Calculated properties

r2SCAN+rVV10 gives N4Y3Zr2 in P-3m1 a cell volume per atom of 15 Å³/atom.